[HSE06@PBE] Na4BaS2I2 [P4/mmm]: computed band gap = 2.99 eV
[HSE06@PBE] orthorhombic ordered Hf0.5Zr0.5O2 [Pmmn], -0.8% biaxial strain in the (001) plane: computed smallest valence-to-conduction band gap at the same k-point = 6.301 eV
[HSE06@PBE] MgSnO2 [P4mm], at 4 GPa: computed smallest valence-to-conduction band gap at the same k-point = 2.417 eV
[DFT-LDA] AgAlTe2 [R-3m] (remark: doubtful: it includes the strain energy of another functional's geometry): formation energy from the elements = -0.17 eV atom⁻¹
[DFT (PBE)] rhombohedral ordered Hf0.4Ti0.6N [R-3m], +1% biaxial strain in the (0001) plane: D(E) averaged from about 0.2 eV below to about 0.2 eV above E_F = 0.408 states/eV per atom, energy difference ΔE with respect to the unstrained lattice = 3.028 meV atom⁻¹, mean in-plane normal stress in the tension-positive convention = 4.542 GPa
[r2SCAN meta-GGA] hexagonal AgCaGe [P-62m]: density = 5.691 g/cm^3, mean nearest-neighbour (NN) spacing = 2.852 angstrom, lattice parameter along the a axis = 7.087 angstrom, unit-cell parameter c = 4.438 angstrom, Ag-site bond length averaged over the 12 nearest neighbours = 3.104 angstrom
[BLYP] TaS2, sheet: softest optical mode frequency at q = 0 (negative if unstable) = 170.7 cm-1
[DFT (PBE)] orthorhombic Cu3InO7Sr2 [Pmmm], -1% uniaxial strain along [001]: distance from indium to the furthest atom in its first coordination sphere = 2.363 angstrom, mean lateral strain ε_lat = 0.217 %